{"formula": "tetragonal gold copper germanide (Au₃Cu₂Ge)", "sg": "P4/mmm", "xc": "r²SCAN", "mean density of states in a window of roughly ±0.4 eV centred on EF [states/eV per atom]": 0.312}
{"formula": "tetragonal Fe₂PtNi intermetallic", "sg": "I4/mmm", "case": "Al_Fe center, sublattice concentration 1/16", "xc": "GGA-PBEsol", "mean density of states in a window of roughly ±0.4 eV centred on EF [states/eV per atom]": 0.788, "spin polarization near EF [%]": -25.22, "maximum site-projected spin moment [μB]": 2.712}
{"formula": "Sc4RhPd2In", "sg": "R-3m", "case": "Au substituting for Pd, 1 in 8", "xc": "r²SCAN", "mean density of states in a window of roughly ±0.4 eV centred on EF [states/eV per atom]": 0.590}
{"formula": "rhombohedral AgCu intermetallic", "sg": "R3̄m", "case": "Ni_Cu center (site 2 of 3), 6.67% Ni doping", "xc": "r²SCAN", "mean density of states in a window of roughly ±0.4 eV centred on EF [states/eV per atom]": 0.306}
{"formula": "cubic MgIn₇ intermetallic", "sg": "Fm3̄m", "case": "Ca_Mg center, sublattice concentration 1/4", "xc": "AM05", "remark": "doubtful", "mean density of states in a window of roughly ±0.4 eV centred on EF [states/eV per atom]": 0.522}
{"formula": "MgCr5Se8", "sg": "I-4m2", "case": "Mo substituting for Cr (4-fold site), 1 in 10", "xc": "SOGGA", "remark": "doubtful: the average over energy may be far from the value at the Fermi level itself, and can even change the other way", "mean density of states in a window of roughly ±0.4 eV centred on EF [states/eV per atom]": 0.348, "spin polarization near EF [%]": 66.57}
{"formula": "hexagonal titanium indium nitride (Ti₂InN)", "sg": "P6₃/mmc", "case": "Rh_In center, sublattice concentration 1/8", "xc": "r2SCAN+SOC", "mean density of states in a window of roughly ±0.4 eV centred on EF [states/eV per atom]": 0.486}
{"formula": "WMo", "sg": "R3", "case": "neutral W vacancy (14-fold site), 32-atom cell", "xc": "HSE03", "mean density of states in a window of roughly ±0.4 eV centred on EF [states/eV per atom]": 0.472}
{"formula": "tetragonal calcium manganese antimonide (CaMnSb₂)", "sg": "P4/nmm", "xc": "GGA-PBEsol", "remark": "not the ground state; doubtful: it relaxed to a cell whose proportions differ from the given one's by over 8%", "mean density of states in a window of roughly ±0.4 eV centred on EF [states/eV per atom]": 0.695, "spin polarization near EF [%]": -8.99, "maximum site-projected spin moment [μB]": 3.212}
{"formula": "Hf6BGe2", "sg": "P31m", "case": "neutral Hf vacancy (11-fold site), 27-atom cell", "xc": "GGA-PBEsol", "mean density of states in a window of roughly ±0.4 eV centred on EF [states/eV per atom]": 0.754}
{"formula": "Ti6MoCu", "sg": "I4/mmm", "xc": "vdW-DF-cx", "mean density of states in a window of roughly ±0.4 eV centred on EF [states/eV per atom]": 1.269}
{"formula": "tetragonal strontium copper zinc silicide (Sr₂Cu₄ZnSi₃)", "sg": "P4̄m2", "case": "V_Si[0] center (5-fold site), 30-atom supercell", "xc": "GGA-PBEsol", "mean density of states in a window of roughly ±0.4 eV centred on EF [states/eV per atom]": 0.412}
{"formula": "cubic barium yttrium boride (BaYB₁₂)", "sg": "Fm3̄m", "xc": "r2SCAN+SOC", "mean density of states in a window of roughly ±0.4 eV centred on EF [states/eV per atom]": 0.070}
{"formula": "tetragonal BaCa₂Mg intermetallic", "sg": "P4/mmm", "case": "Zn_Mg center, sublattice concentration 1/8", "xc": "r²SCAN", "mean density of states in a window of roughly ±0.4 eV centred on EF [states/eV per atom]": 1.134}
{"formula": "YSc3Cu4", "sg": "P4/mmm", "case": "Ta substituting for Sc (site 3 of 3), 1 in 12", "xc": "HSE", "remark": "doubtful: the average over energy may be far from the value at the Fermi level itself, and can even change the other way", "mean density of states in a window of roughly ±0.4 eV centred on EF [states/eV per atom]": 0.553}
{"formula": "Hf4NiGe4", "sg": "C2/m", "case": "Zr substituting for Hf (14-fold site), 1 in 12", "xc": "r²SCAN", "mean density of states in a window of roughly ±0.4 eV centred on EF [states/eV per atom]": 0.425}
{"formula": "C11b Cr₂Al", "case": "Be_Cr center, sublattice concentration 1/18", "xc": "r²SCAN", "mean density of states in a window of roughly ±0.4 eV centred on EF [states/eV per atom]": 0.687}
{"formula": "orthorhombic TaRuNiCu intermetallic", "sg": "Pmmm", "case": "Ti_Ta center, sublattice concentration 1/8", "xc": "HSEsol", "mean density of states in a window of roughly ±0.4 eV centred on EF [states/eV per atom]": 0.168}
{"formula": "hexagonal Pt₂Zn₃Sn₂ intermetallic", "sg": "P6₃/mmc", "case": "V_Pt[0] center (11-fold site), 42-atom supercell", "xc": "HSE", "mean density of states in a window of roughly ±0.4 eV centred on EF [states/eV per atom]": 0.235}
{"formula": "triclinic Pt₈PdAl₂ intermetallic", "sg": "P1̄", "case": "V_Al[0] center, 33-atom supercell", "xc": "HSE", "mean density of states in a window of roughly ±0.4 eV centred on EF [states/eV per atom]": 0.537}
{"formula": "monoclinic IrRhPt₄Al₈ intermetallic", "sg": "P2/m", "xc": "HSEsol", "mean density of states in a window of roughly ±0.4 eV centred on EF [states/eV per atom]": 0.114, "alloy formation enthalpy from the R3̄m parent compounds RhPt₂Al₄ and IrPt₂Al₄ [meV per atom]": 0.235}
{"formula": "LaNiCu2", "sg": "R3m", "case": "neutral Cu vacancy (6-fold site), 32-atom cell", "xc": "GGA-PBEsol", "mean density of states in a window of roughly ±0.4 eV centred on EF [states/eV per atom]": 0.608}
{"formula": "hexagonal Zr₅Si₃N", "sg": "P6₃/mcm", "case": "Sb_Si center, sublattice concentration 1/12", "xc": "GGA-PBEsol", "mean density of states in a window of roughly ±0.4 eV centred on EF [states/eV per atom]": 0.426}
{"formula": "cubic W", "sg": "Pm3̄n", "case": "Zn_W center (12-fold site), sublattice concentration 1/32", "xc": "HSE", "mean density of states in a window of roughly ±0.4 eV centred on EF [states/eV per atom]": 0.327}